Calculated properties

At the r²SCAN+rVV10 level, the reaction AsH2C(CH3)3(g) → AsHC(CH3)3* + H* (dissociative adsorption) at two top atoms that surface each other across a trough (bare Si and bare Si) on H-covered Si(110) surface, apart from the reacting sites (lateral cell area of 1.25 nm²) (remark: that state lies past the path's highest saddle) shows a zero-point correction to E_ads before reaction of 0.02 eV.